crystal, symmetry, method, longitudinal speed of sound in a polycrystal [km/s], transverse speed of sound in a polycrystal [km/s], elastic Debye temperature [K], lab value
cubic Ti-Nb-In compound Ti2NbIn, Fm-3m, PET-OMat-S (machine-learned potential), 4.922, 2.249, 287.0, -
B20 RhSi, P213, r2SCAN meta-GGA, 6.638, 3.354, 477.8, -
monoclinic Br5ClCs2Pu, Cm, GGA-PBEsol, 1.919, 1.003, 101.7, -
Al3BP2As2, Pmm2, r2SCAN meta-GGA, 7.187, 4.164, 513.0, -
monoclinic niobium tantalum vanadium carbide (Nb2TaVC2), Cm, GGA-PBEsol, 6.385, 3.408, 481.9, -
triclinic zinc mercury tungsten oxide (ZnHg3W2O8), P1, GGA-PBEsol, 2.969, 1.555, 207.4, -
orthorhombic Fe-Rh-Co compound FeRhCo4, Amm2, GGA-PBEsol, 5.877, 3.110, 462.9, -
cubic Zr-Ag-Zn compound ZrAgZn2, Fm-3m, PET-OMat-S (machine-learned potential), 4.381, 2.211, 286.8, -
VMo, Pm-3m, GGA-PBEsol, 6.315, 2.980, 414.1, -
cubic Mg-Ti-Au-Zn compound MgTiAuZn, F-43m, PET-OMat-S (machine-learned potential), 4.332, 2.280, 295.8, -
cubic aluminum niobium oxide (AlNbO4), F-43m, PET-OMat-S (machine-learned potential), 7.562, 3.171, 368.3, -
tetragonal Pt-Pd-Li-Cu compound Pt4Pd6LiCu, I4/mmm, GGA-PBEsol, 4.390, 2.097, 290.4, -
triclinic Ga4SSe7, P1, GGA-PBEsol, 3.094, 1.874, 214.0, -
monoclinic Hf-Ta-Nb-Al compound Hf6TaNbAl4, C2/m, GGA-PBEsol, 4.456, 2.411, 302.4, -
cubic Pd-Au compound PdAu7, Fm-3m, MACE-MPA-0 (machine-learned potential), 3.168, 1.226, 158.8, -
rhombohedral BiCs2K2PZn, R3m, GGA-PBEsol, 2.383, 1.299, 123.7, -
orthorhombic Ti-Cu-Ru-Zn compound Ti6Cu2RuZn3, Cmmm, GGA-PBEsol, 5.461, 2.528, 347.8, -
trigonal iron titanium silicide (Fe3Ti2Si), P-3m1, r2SCAN meta-GGA, 7.991, 4.726, 685.8, -
Zr6Al2GaN3, C2/m, HSE06 hybrid DFT, 6.683, 3.870, 505.8, -
cubic Ag-Y-Sc-Al compound AgYScAl, F-43m, SevenNet-0 (machine-learned potential), 4.111, 1.736, 208.0, -
cubic barium zirconium titanium selenide (Ba2ZrTiSe6), Fm-3m, MACE-MPA-0 (machine-learned potential), 3.967, 2.078, 228.9, -
ZrAgIn, F-43m, GGA-PBEsol, 4.524, 2.352, 279.7, -
triclinic GeP4RuSn3, P1, GGA-PBEsol, 5.387, 3.094, 372.9, -
orthorhombic Al3GaN3P, Amm2, HSE06 hybrid DFT, 8.754, 4.991, 707.2, -
cubic F6MgSi, Fm-3m, SevenNet-0 (machine-learned potential), 7.353, 4.034, 574.1, -
LaMoO4, C2/c, GGA-PBEsol, 5.903, 3.028, 425.7, -
Ta3Nb, Fm-3m, PET-OMAD-S (machine-learned potential), 3.650, 1.239, 161.2, "Nb0.25Ta0.75 (alloy, Im-3m): Debye temperature 260 K"
tetragonal rubidium manganese tin sulfide (Rb2MnSnS4), I-42m, GGA-PBEsol, 3.399, 1.919, 215.2, -
tetragonal Mg2P4SiSn, I-4, DFT-LDA, 6.095, 3.172, 376.1, -
cubic cadmium selenide (CdSe), Fm-3m, GGA-PBEsol, 3.981, 2.064, 244.1, "CdSe (P63mc): longitudinal speed of sound 3.86 km/s (single crystal, 300 K, piezoelectrically active mode), Debye temperature 181 K; CdSe (hexagonal, class 6mm, P63mc): transverse speed of sound 1540 m/s (piezoelectrically stiffened shear mode v4D)"
rhombohedral BaH3In3Sn3Sr2, R3, GGA-PBEsol, 3.606, 2.172, 246.8, -
Nb2VMo, Fm-3m, MACE-MPA-0 (machine-learned potential), 5.259, 1.913, 254.0, -